First-principles data

According to PET-OMat-S (machine-learned potential), TiPt$_2$Cu (space group I4/mmm) has an incompressibility of 203 GPa. At the PET-OMat-S (machine-learned potential) level, Cu$_2$In$_2$SeS$_3$ (space group C2) shows an incompressibility of 61 GPa.